RbAgTe (space group P63/mmc); r2SCAN+rVV10; ΔE (half-Heusler) 250 meV atom⁻¹
tetragonal ScLiGe (space group P4/nmm, tetragonal); r2SCAN; ΔE (half-Heusler) 84 meV atom⁻¹